Si–O bond scission in aqueous Si(OH)3-OSi(OH)F2, a molecular model of SiO2, by H2O with the aid of H3PO4, 3 further explicit waters, etchant at 1 mol/L, associative path / ωB97M-V/SMD//B3LYP-D4 (remark: this method missed its lab check) / ΔE_el(separated reactants → reactant complex) -71.7 kJ mol⁻¹ / electronic energy of TS1 (Si–O bond formation) relative to the isolated reactants -35.7 kJ mol⁻¹ / ΔE_el (separated reactants → INT1 adduct) -37.1 kJ mol⁻¹ / TS2 electronic energy (H transfer, vs. free reactants) -2.7 kJ mol⁻¹ / ΔE_elec of INT2 (adduct) vs. separated reactants -7.4 kJ mol⁻¹ / relative electronic energy of TS3 (Si–O scission with H transfer, separated reactants = 0) 0.9 kJ mol⁻¹
the gas-phase dissociative ionization e⁻ + SnH2(OH2) → SnH2⁺ (as loosely held pieces) + H2O + 2 e⁻ / ωB97M-V//ωB97X-D3(BJ) (remark: not checked against measurements) / thermodynamic threshold energy at 0 K 8.20 eV
amorphous InGaZnO4 quenched at 270 K/ps, O atom (bonded to 1 In and 2 Ga; 3.11 Å from the defect) at interstitial H (charge -1; as a hydroxyl; nearest metals Ga at 2.5 Å, Ga at 2.6 Å, Zn at 2.6 Å, In at 2.7 Å and Ga at 2.8 Å) / r²SCAN (remark: not checked against measurements; a learned potential made the glass; it may ionize in a larger cell; metals trap two of the electrons, and in HSE06 such forms are almost never as stable as charge +1; includes a lasting rearrangement of the glass; without the cell's charged background, about 0.2 eV higher per unit of positive charge; with the core hole its sign may differ) / O 1s BE shift (initial state only) vs. mean O BE of the defect-free film 0.20 eV / initial-state chemical shift of the O 1s XPS binding energy from the same atom's defect-free value -0.08 eV
organosilicate glass (SiCOH) in porous form (methyl:Si = 2:3, cell formula Si27C18O45H54), one HF molecule, at one cell's lowest site, centred 2.24 Å from the nearest atom of the undisturbed glass, closest contact H to O 1.64 Å / r²SCAN+rVV10 (remark: not checked against measurements; the glass is a bond-switching model) / gas insertion energy E_ins (w.r.t. the free gas, negative for binding) -0.53 eV / zero-point correction to the dissolution energy 0.07 eV